## Ba2Pd3Sn4Ge (P-4m2, No. 115)
r²SCAN results
volume-specific absorption cross-section σ_abs/V of a small sphere in H₂O (400–700 nm): 24 μm²/μm³
volume-specific absorption cross-section σ_abs/V of a small sphere in H₂O (700–1350 nm): 5.3 μm²/μm³

## Ti6IrN4 (Cmcm, No. 63)
r²SCAN results
volume-specific absorption cross-section σ_abs/V of a small sphere in H₂O (400–700 nm): 17 μm²/μm³
volume-specific absorption cross-section σ_abs/V of a small sphere in H₂O (700–1350 nm): 5.2 μm²/μm³